Calculated properties

formula & case & method & Hirshfeld charge of Mo in the first product [e] & length of the newly formed C–H bond in the second product [Å] & Mayer bond index for the C-H bond formed in the second product & Hirshfeld partial charge q(C) in the second product [e] \\
\hline
gas-phase abstraction Mo(PhEt)2 + CH3 → Mo(cyclo[C(CHCH3)CHCHCHCHCH])(PhEt) + CH4 & PhEt: ethylbenzene & ωB97X-D3(BJ) & 0.27 & 1.10 & 1.00 & -0.17 \\